Calculated properties

| compound | symmetry | system | method | remark | result |
|---|---|---|---|---|---|
| wurtzite ZnO | P6<sub>3</sub>mc, no. 186 | As incorporated on the O sublattice, spin magnetic moments of 1 and 2 μB in charge states +2 and +1, respectively, metastable in charge state +2 | r2SCAN | one charge is never the lowest (negative U); one charge would lose its carrier to a band; from an extrapolated curve; such values missed their lab check | Franck–Condon energy E<sub>FC</sub> in final charge state +2, from the ground-state geometry of initial charge state +1 0.36 eV; mean number of phonons emitted (Huang–Rhys factor) on relaxing in charge state +2 from the charge +1 geometry 12 |
| monoclinic HfO<sub>2</sub> | P2<sub>1</sub>/c, no. 14 | defect pair of S incorporated on the O sublattice and a vacant O site, first O site 3-coordinate by Hf, mean 2.08 Å, second O site 3-coordinate by Hf, mean 2.08 Å, spin-only moments 1 μB (charge +1) and 0 μB (charge 0), charge 0 in a higher-lying local minimum | HSE06 | such values missed their lab check | Franck–Condon energy E<sub>FC</sub> in final charge state +1, from the ground-state geometry of initial charge state 0 0.93 eV; mean number of phonons emitted (Huang–Rhys factor) on relaxing in charge state +1 from the charge 0 geometry 33; effective phonon energy ħΩ in charge state +1, along the +1/0 configuration coordinate 22 meV; Franck–Condon energy E<sub>FC</sub> in final charge state 0, from the ground-state geometry of initial charge state +1 0.85 eV; mean number of phonons emitted (Huang–Rhys factor) on relaxing in charge state 0 from the charge +1 geometry 30; effective phonon energy ħΩ in charge state 0, along the +1/0 configuration coordinate 21 meV |
| wurtzite AlN | P6<sub>3</sub>mc, no. 186 | C incorporated on the Al sublattice, spin magnetic moments of 1 and 0 μB in charge states -2 and -3, respectively, metastable in charge state -3 | r2SCAN | it has rearranged away from the named sites; one charge is never the lowest (negative U); such values missed their lab check | Franck–Condon energy E<sub>FC</sub> in final charge state -2, from the ground-state geometry of initial charge state -3 1.24 eV; Franck–Condon energy E<sub>FC</sub> in final charge state -3, from the ground-state geometry of initial charge state -2 1.78 eV |
| α-quartz SiO<sub>2</sub> | - | defect pair of Ge incorporated on the Si sublattice and a Na interstitial, spin magnetic moments of 0 and 1 μB in charge states +1 and 0, respectively, metastable in charge state +1 | HSE06 | one charge is never the lowest (negative U); from an extrapolated curve; such values missed their lab check | Franck–Condon energy E<sub>FC</sub> in final charge state 0, from the ground-state geometry of initial charge state +1 2.46 eV |
| rutile TiO<sub>2</sub> | - | vanadium incorporated on the Ti sublattice, M<sub>tot</sub> = 1 μ_B at q = 0, M<sub>tot</sub> = 2 μ_B at q = -1 | DD-r²SCAN | depends on the cell's size; such values missed their lab check | Franck–Condon energy E<sub>FC</sub> in final charge state 0, from the ground-state geometry of initial charge state -1 0.98 eV; mean number of phonons emitted (Huang–Rhys factor) on relaxing in charge state 0 from the charge -1 geometry 27; effective phonon energy ħΩ in charge state 0, along the 0/-1 configuration coordinate 30 meV; Franck–Condon energy E<sub>FC</sub> in final charge state -1, from the ground-state geometry of initial charge state 0 1.13 eV; mean number of phonons emitted (Huang–Rhys factor) on relaxing in charge state -1 from the charge 0 geometry 36; effective phonon energy ħΩ in charge state -1, along the 0/-1 configuration coordinate 26 meV |
| 4H-SiC | - | defect pair of Sc incorporated on the Si sublattice and Sc incorporated on the Si sublattice, both on k sites of Si, spin moment 0 μB in charge state 0 and 1 μB in charge state -1, metastable in charge state -1 | HSE06 | the spin is unsure; may be a broken-symmetry spin state; such values missed their lab check | Franck–Condon energy E<sub>FC</sub> in final charge state 0, from the ground-state geometry of initial charge state -1 0.34 eV; mean number of phonons emitted (Huang–Rhys factor) on relaxing in charge state 0 from the charge -1 geometry 6.2; effective phonon energy ħΩ in charge state 0, along the 0/-1 configuration coordinate 46 meV; Franck–Condon energy E<sub>FC</sub> in final charge state -1, from the ground-state geometry of initial charge state 0 0.43 eV; mean number of phonons emitted (Huang–Rhys factor) on relaxing in charge state -1 from the charge 0 geometry 7.7; effective phonon energy ħΩ in charge state -1, along the 0/-1 configuration coordinate 50 meV |
| diamond cubic Si | - | defect pair of substitutional Ge and a Cu interstitial, M<sub>tot</sub> = 0 μ_B at q = +1, M<sub>tot</sub> = 1 μ_B at q = 0 | DD-r²SCAN | such values missed their lab check | Franck–Condon energy E<sub>FC</sub> in final charge state +1, from the ground-state geometry of initial charge state 0 0.01 eV; mean number of phonons emitted (Huang–Rhys factor) on relaxing in charge state +1 from the charge 0 geometry 0.28; effective phonon energy ħΩ in charge state +1, along the +1/0 configuration coordinate 35 meV; Franck–Condon energy E<sub>FC</sub> in final charge state 0, from the ground-state geometry of initial charge state +1 0.01 eV; mean number of phonons emitted (Huang–Rhys factor) on relaxing in charge state 0 from the charge +1 geometry 0.27; effective phonon energy ħΩ in charge state 0, along the +1/0 configuration coordinate 34 meV |
| α-Al<sub>2</sub>O<sub>3</sub> | - | defect pair of La incorporated on the Al sublattice and a vacant O site, M<sub>tot</sub> = 1 μ_B at q = -1, M<sub>tot</sub> = 0 μ_B at q = -2 | HSE06 | the spin is unsure; such values missed their lab check | Franck–Condon energy E<sub>FC</sub> in final charge state -1, from the ground-state geometry of initial charge state -2 1.17 eV; mean number of phonons emitted (Huang–Rhys factor) on relaxing in charge state -1 from the charge -2 geometry 19; effective phonon energy ħΩ in charge state -1, along the -1/-2 configuration coordinate 50 meV; Franck–Condon energy E<sub>FC</sub> in final charge state -2, from the ground-state geometry of initial charge state -1 1.11 eV; mean number of phonons emitted (Huang–Rhys factor) on relaxing in charge state -2 from the charge -1 geometry 19; effective phonon energy ħΩ in charge state -2, along the -1/-2 configuration coordinate 47 meV |
| hexagonal GaN | - | defect pair of a vacant Ga site and a F interstitial, M<sub>tot</sub> = 0 μ_B at q = -2, M<sub>tot</sub> = 1 μ_B at q = -3 | DD-r²SCAN | a lower electronic state was found; one charge is never the lowest (negative U); such values missed their lab check | Franck–Condon energy E<sub>FC</sub> in final charge state -2, from the ground-state geometry of initial charge state -3 2.34 eV |
| monoclinic ZrO<sub>2</sub> | P2<sub>1</sub>/c, no. 14 | Mg incorporated on the Zr sublattice, M<sub>tot</sub> = 1 μ_B at q = -1, M<sub>tot</sub> = 0 μ_B at q = -2 | HSE06 | one charge is never the lowest (negative U); from an extrapolated curve; such values missed their lab check | Franck–Condon energy E<sub>FC</sub> in final charge state -1, from the ground-state geometry of initial charge state -2 1.13 eV; mean number of phonons emitted (Huang–Rhys factor) on relaxing in charge state -1 from the charge -2 geometry 27 |
| hexagonal La<sub>2</sub>O<sub>3</sub> | P-3m1, no. 164 | interstitial O, spin magnetic moments of 0 and 1 μB in charge states 0 and -1, respectively, metastable in charge state 0 | HISS | a lower electronic state was found; one charge is never the lowest (negative U); such values missed their lab check | Franck–Condon energy E<sub>FC</sub> in final charge state 0, from the ground-state geometry of initial charge state -1 3.43 eV |
| β-Ga<sub>2</sub>O<sub>3</sub> | - | B incorporated on the Ga sublattice, 4i Wyckoff site, 4 O neighbours, mean distance 1.85 Å | r²SCAN with HSE06 band edges + a polaron self-interaction correction | - | relaxation energy for electron capture in charge state +1 1.14 eV; lower bound to the Huang-Rhys S factor for electron capture at a centre in charge state +1 18.2; configuration-coordinate crossing-point barrier for electron capture by the +1 charge state 0.80 eV; luminescence band width at room temperature for capture of an electron by the defect with charge +1 0.69 eV |
| zinc-blende GaP | F-43m, no. 216 | Ga-on-P antisite defect, M<sub>tot</sub> = 1 μ_B at q = -1, M<sub>tot</sub> = 0 μ_B at q = -2 | HISS | such values missed their lab check | Franck–Condon energy E<sub>FC</sub> in final charge state -1, from the ground-state geometry of initial charge state -2 0.30 eV; mean number of phonons emitted (Huang–Rhys factor) on relaxing in charge state -1 from the charge -2 geometry 13; effective phonon energy ħΩ in charge state -1, along the -1/-2 configuration coordinate 22 meV; Franck–Condon energy E<sub>FC</sub> in final charge state -2, from the ground-state geometry of initial charge state -1 0.35 eV; mean number of phonons emitted (Huang–Rhys factor) on relaxing in charge state -2 from the charge -1 geometry 13; effective phonon energy ħΩ in charge state -2, along the -1/-2 configuration coordinate 26 meV |
| MgO | Fm-3m, no. 225 | Rh incorporated on the Mg sublattice, M<sub>tot</sub> = 0 μ_B at q = +1, M<sub>tot</sub> = 1 μ_B at q = 0 | DD-r²SCAN | such values missed their lab check | Franck–Condon energy E<sub>FC</sub> in final charge state +1, from the ground-state geometry of initial charge state 0 1.67 eV; mean number of phonons emitted (Huang–Rhys factor) on relaxing in charge state +1 from the charge 0 geometry 23; effective phonon energy ħΩ in charge state +1, along the +1/0 configuration coordinate 69 meV; Franck–Condon energy E<sub>FC</sub> in final charge state 0, from the ground-state geometry of initial charge state +1 1.80 eV; mean number of phonons emitted (Huang–Rhys factor) on relaxing in charge state 0 from the charge +1 geometry 25; effective phonon energy ħΩ in charge state 0, along the +1/0 configuration coordinate 67 meV |
| antiferrodistortive TiSrO<sub>3</sub> | - | Au incorporated on the Ti sublattice, M<sub>tot</sub> = 0 μ_B at q = -1, M<sub>tot</sub> = 1 μ_B at q = -2 | HSE06 | one charge is never the lowest (negative U); depends on the cell's size; may include a distortion of the host itself; such values missed their lab check | Franck–Condon energy E<sub>FC</sub> in final charge state -1, from the ground-state geometry of initial charge state -2 1.24 eV; mean number of phonons emitted (Huang–Rhys factor) on relaxing in charge state -1 from the charge -2 geometry 23; effective phonon energy ħΩ in charge state -1, along the -1/-2 configuration coordinate 48 meV; Franck–Condon energy E<sub>FC</sub> in final charge state -2, from the ground-state geometry of initial charge state -1 1.27 eV; mean number of phonons emitted (Huang–Rhys factor) on relaxing in charge state -2 from the charge -1 geometry 24; effective phonon energy ħΩ in charge state -2, along the -1/-2 configuration coordinate 47 meV |
| cubic diamond (C) | - | defect pair of interstitial C and a H interstitial, M<sub>tot</sub> = 0 μ_B at q = +1, M<sub>tot</sub> = 1 μ_B at q = 0 | DD-r²SCAN | such values missed their lab check | Franck–Condon energy E<sub>FC</sub> in final charge state +1, from the ground-state geometry of initial charge state 0 0.11 eV; mean number of phonons emitted (Huang–Rhys factor) on relaxing in charge state +1 from the charge 0 geometry 1.2; effective phonon energy ħΩ in charge state +1, along the +1/0 configuration coordinate 90 meV; Franck–Condon energy E<sub>FC</sub> in final charge state 0, from the ground-state geometry of initial charge state +1 0.12 eV; mean number of phonons emitted (Huang–Rhys factor) on relaxing in charge state 0 from the charge +1 geometry 1.3; effective phonon energy ħΩ in charge state 0, along the +1/0 configuration coordinate 92 meV |
| cubic Y2O3 | Ia-3 | Cu on Y's site, on the Y site with 6 O neighbours at a mean 2.28 Å, net spin 1 μB at charge +1 and 2 μB at charge 0, in a metastable form at charge +1 | HSE06 | may be a broken-symmetry spin state; such values missed their lab check | Franck–Condon energy E<sub>FC</sub> in final charge state +1, from the ground-state geometry of initial charge state 0 0.85 eV; mean number of phonons emitted (Huang–Rhys factor) on relaxing in charge state +1 from the charge 0 geometry 23; effective phonon energy ħΩ in charge state +1, along the +1/0 configuration coordinate 29 meV; Franck–Condon energy E<sub>FC</sub> in final charge state 0, from the ground-state geometry of initial charge state +1 1.20 eV; mean number of phonons emitted (Huang–Rhys factor) on relaxing in charge state 0 from the charge +1 geometry 31; effective phonon energy ħΩ in charge state 0, along the +1/0 configuration coordinate 34 meV |
| ZrHfO<sub>4</sub> | Pc, no. 7 | defect pair of Al incorporated on the Zr sublattice and a H interstitial, M<sub>tot</sub> = 0 μ_B at q = 0, M<sub>tot</sub> = 1 μ_B at q = -1 | DD-r²SCAN | one charge is never the lowest (negative U); such values missed their lab check | Franck–Condon energy E<sub>FC</sub> in final charge state 0, from the ground-state geometry of initial charge state -1 1.13 eV; mean number of phonons emitted (Huang–Rhys factor) on relaxing in charge state 0 from the charge -1 geometry 26; effective phonon energy ħΩ in charge state 0, along the 0/-1 configuration coordinate 37 meV; effective phonon energy ħΩ in charge state -1, along the 0/-1 configuration coordinate 35 meV |
| beta-Si<sub>3</sub>N<sub>4</sub> | P6<sub>3</sub>/m, no. 176 | Tc incorporated on the Si sublattice, spin magnetic moments of 1 and 0 μB in charge states -2 and -3, respectively, metastable in charge state -3 | HSE06 | one charge is never the lowest (negative U); a lower electronic state was found; such values missed their lab check | Franck–Condon energy E<sub>FC</sub> in final charge state -2, from the ground-state geometry of initial charge state -3 0.95 eV; mean number of phonons emitted (Huang–Rhys factor) on relaxing in charge state -2 from the charge -3 geometry 33; effective phonon energy ħΩ in charge state -2, along the -2/-3 configuration coordinate 24 meV; Franck–Condon energy E<sub>FC</sub> in final charge state -3, from the ground-state geometry of initial charge state -2 0.92 eV; mean number of phonons emitted (Huang–Rhys factor) on relaxing in charge state -3 from the charge -2 geometry 27; effective phonon energy ħΩ in charge state -3, along the -2/-3 configuration coordinate 29 meV |
| bixbyite In2O3 | Ia-3 | C on O's site next to interstitial H, net spin 0 μB at charge +3 and 1 μB at charge +2, in a metastable form at charge +3 | r2SCAN | it has rearranged away from the named sites; one charge is never the lowest (negative U); from an extrapolated curve; such values missed their lab check | Franck–Condon energy E<sub>FC</sub> in final charge state +2, from the ground-state geometry of initial charge state +3 1.13 eV; mean number of phonons emitted (Huang–Rhys factor) on relaxing in charge state +2 from the charge +3 geometry 37 |
| rutile SnO2 | P42/mnm | Y on Sn's site, net spin 1 μB at charge 0 and 0 μB at charge -1 | HISS | from an extrapolated curve; such values missed their lab check | Franck–Condon energy E<sub>FC</sub> in final charge state 0, from the ground-state geometry of initial charge state -1 1.36 eV; mean number of phonons emitted (Huang–Rhys factor) on relaxing in charge state 0 from the charge -1 geometry 44 |
| rutile GeO<sub>2</sub> | - | N incorporated on the O sublattice, spin magnetic moments of 0 and 1 μB in charge states +5 and +4, respectively, metastable in charge state +4 | r2SCAN | it has rearranged away from the named sites; the same atoms are lower as another defect; an unsure charge correction; such values missed their lab check | Franck–Condon energy E<sub>FC</sub> in final charge state +5, from the ground-state geometry of initial charge state +4 1.24 eV; mean number of phonons emitted (Huang–Rhys factor) on relaxing in charge state +5 from the charge +4 geometry 28; effective phonon energy ħΩ in charge state +5, along the +5/+4 configuration coordinate 38 meV; effective phonon energy ħΩ in charge state +4, along the +5/+4 configuration coordinate 37 meV |